Simulation summary

crystal	symmetry	system	theory	remark	result
BN	F-43m	interstitial H next to interstitial H, charge 0, C3v symmetry, local vibrational mode: the 3rd highest of 3, a bend or wag of H across its bond to B, 2-fold degenerate	r2SCAN	-	harmonic frequency 1866 cm^-1; harmonic vibrational wavenumber (fewer displacements, as in the comparison of functionals) 1872 cm^-1; harmonic wavenumber with deuterium substituted for both of the defect's hydrogen atoms 1372 cm^-1
diamond (C)	-	substitutional sulfur paired with substitutional magnesium, charge -1, spin 1/2, about Cs symmetry, nucleus: C with 4 C at 1.54 to 1.55 Å, 3.07 Å from the atom with the most spin	HSE06	this charge is never the stable one; probably depends on the cell's size	smallest-magnitude principal component of the carbon-13 HFC tensor 33.9 MHz; principal ¹³C hyperfine coupling constant of intermediate magnitude 34.4 MHz; A(¹³C) principal value (largest in magnitude) 36.7 MHz; core spin-polarisation contribution to the ¹³C Fermi contact term 0.48 MHz
amorphous In-Ga oxide (In:Ga = 1:2)	-	Ga atom (bonded to 4 O; 3.03 Å from the defect) at interstitial H (charge -1; as a hydroxyl; nearest metals Ga at 2.5 Å, In at 2.7 Å, Ga at 2.8 Å, Ga at 3.0 Å and In at 3.1 Å)	LAK on r2SCAN geometries	such values missed their lab check; a learned potential made the glass; metals trap two of the electrons, and in HSE06 such forms are almost never as stable as charge +1	NQCC C_Q for Ga-71 13.7 MHz
bixbyite In2O3(111) with a bridging hydroxyl coverage of 3.4 OH/nm²	-	reaction O-H* + WF6 → O-WF5* + HF (first ligand exchange), 1.78 nm² simulation cell	transition-state theory on RPBE//r2SCAN+rVV10	r2SCAN+rVV10 missed its lab check on barriers; other bonds change too	log10 k (s⁻¹) for barrier crossing from the adsorbed state, 100 °C 10.8; log10 k (s⁻¹) for barrier crossing from the adsorbed state, 200 °C 11.2; log10 k (s⁻¹) for barrier crossing from the adsorbed state, 300 °C 11.5; log10 k (s⁻¹) for barrier crossing from the adsorbed state, 400 °C 11.7
amorphous indium gallium zinc oxide with an atomic ratio of In:Ga:Zn = 3:2:1	-	Ga atom (neighbours O at 1.79, 1.83 and 1.90 Å; H at 1.68 Å; nearest metal Ga at 2.89 Å; 1.68 Å from the defect) at an O vacancy holding one H (charge +1; as H on metal; the missing O was bonded to 2 In and 2 Ga; nearest metals Ga at 1.8 Å, Ga at 2.1 Å, In at 2.5 Å, In at 2.6 Å and In at 3.6 Å)	LAK on r2SCAN geometries	such values missed their lab check; a learned potential made the glass	NQCC C_Q for Ga-71 -25.6 MHz; electric-field-gradient (EFG) asymmetry η 0.53
4H-SiC	-	interstitial carbon paired with gallium on the silicon site, 4H polytype, charge +1, on the Si site with 4 C at 1.89 to 1.90 Å and the C site with 4 Si at 1.89 Å, atom: C with 1 C at 1.25 Å, 1 Si at 1.80 Å and 1 Ga at 2.07 Å, part of the defect	HSE06 ΔSCF on r2SCAN geometries	such values missed their lab check	C 1s core-level shift with respect to the site-averaged pristine bulk value 2.33 eV
GaN	-	gallium vacancy paired with sulfur on the nitrogen site, charge 0, spin 1, about C1 symmetry, nucleus: Ga with 4 N at 1.92 to 1.95 Å, 1.93 Å from the atom with the most spin	r2SCAN on HSE06 geometries	-	CQ(⁶⁹Ga) 11.7 MHz; net spin within the atom's Voronoi cell -0.006 electrons
amorphous SiO2 surface with 4.1 OH groups per nm²	-	band of the bend of OH bonded to Si (mixed with the antisymmetric N-C stretch of CH3 bonded to N; rock of CH3 bonded to N; the higher in wavenumber of 2 such; 2 modes per cell) at the reacting site before the step O-H* + O-Hf(C5H5)(NMe2)2* → (O)2Hf(C5H5)(NMe2)* + HNMe2 (earlier: HfCp(NMe2)3 binds at O-H and loses NMe2 as HNMe2), slab model with a cell area of 1.5 nm²	r2SCAN+rVV10	one small patch, and a learned potential made the glass	proportion of the band due to the named motion 48 %
near-interface O_i at the GaN(0001)/Al2SiO5 interface	-	3.1 Å into the amorphous Al2SiO5 from interface 2, the N face, (000-1), of GaN against Al2SiO5, bonded to 1 Al + 1 O at charge +1, bonded to 1 Al + 1 Si at charge -2	TASK	one site in one model; shallow levels aren't counted; includes a wider rearrangement of the stack; the defect moves or rebonds away from this site	energetically favoured charge state with EF at the top of the GaN valence band 0.00 e; stable charge state at the CBM of GaN -2 e
luzonite Ga0.75Al0.25As	P-43m, no. 215	iron in an interstitial position, chemically ordered alloy	HSE06	-	nearest-neighbor Fe-As distance (charge state +2) 2.49 Å; nearest-neighbor Fe-Ga distance (charge state +1) 2.56 Å
Zr_Mo defect at a depth of 0.1 Å in Mo/Si-terminated tetragonal MoSi2(110)	-	-	rev-vdW-DF2	this method missed its lab check on pure metals	ΔE_sub (Zr from Zr(s), Mo to Mo(s)) -0.65 eV; segregation energy relative to the equivalent site 4.6 Å below the surface (negative if this site is favored) -1.55 eV
gas-phase oxidative addition MoHCp(CO)2 + CH4 → MoH2(CH3)Cp(CO)2	-	-	PBE0-D3(BJ)//ωB97X-D3(BJ)	the same calculation in ωB97M-V missed its lab check on transition metals' reaction enthalpies; the path may end in a higher isomer of the product	ΔH of reaction at 298 K -15.1 kJ mol⁻¹